Calculated properties

monoclinic Ta2AlLuO8 in P2/m was studied in DFT (PBEsol), where its S-wave velocity of the polycrystalline material equals 3.470 km/s and its θ_D^el equals 511.5 K.

rhombohedral NiCoGeSi3 in R3m was studied in HSE06 hybrid DFT, where its c33 equals 282.4 GPa, its c44 equals 57.33 GPa, its Poisson's ratio ν_H in the Hill approximation equals 0.324, its polycrystalline longitudinal sound velocity equals 6.734 km/s, its S-wave velocity of the polycrystalline material equals 3.439 km/s and its θ_D^el equals 487.3 K.

orthorhombic MoTa2Si in Ama2 was studied in DFT (PBEsol), where its lowest zone-center optical phonon frequency (negative if imaginary) equals 101.3 1/cm, its e-ph coupling constant equals 0.374 and its electronic mean free path ℓ at 300 K equals 4.074 nm.

orthorhombic PtMgH4 in Immm was studied in r2SCAN meta-GGA, where its cell volume per atom equals 10.0 A^3/atom.

SrAg2PbCl6 in R-3 was studied in HISS, where its calculated smallest direct gap equals 5.346 eV.

tetragonal Ta2ZnO6 in P42/mnm (+3% uniaxial strain along [001], other dimensions held) was studied in DD-r2SCANH, where its calculated smallest direct gap equals 4.949 eV. Experimentally, unstrained Ta2ZnO6 (Pbcn) has a band gap of 4.36 eV.

Within r2SCAN meta-GGA, orthorhombic BAl3P3As in Pmm2 is found to have a cell volume per atom of 18.7 A^3/atom.

monoclinic SnCa2GeTe4 in P2/m was studied in DFT-LDA, where its electron effective mass equals 0.18 m_e.

rhombohedral Al3Zn3Ag2 in R32 was studied in PET-OMAD-S (machine-learned potential) (remark: without LO-TO splitting), where its ω_max(Γ) equals 366 1/cm.

cubic Cu4CdCa in F-43m was studied in r2SCAN meta-GGA, where its density equals 7.317 g/cm^3, its avg. NN distance r_NN equals 2.671 angstrom, its length of lattice vector a equals 7.174 angstrom and its mean bond length between the Cd site and its 16 nearest neighbours equals 3.006 angstrom.

Within optB88-vdW, tetragonal InPt2Mg in I4/mmm (-3% biaxial strain in the (001) plane) is found to have an electronic density of states near the Fermi level (within about 0.2 eV) of 0.219 states/eV per atom, an average electron speed at the Fermi level of 11.28 10⁵ m/s, a ΔE vs. the undeformed cell of 18.20 meV per atom and a mean in-plane stress (negative in compression) of -6.376 GPa.

cubic MgRu2V in Fm-3m (at 10 GPa) was studied in PET-MAD-S 1.6 (machine-learned potential), where its lowest zone-center optical phonon frequency (negative if imaginary) equals 215.2 1/cm.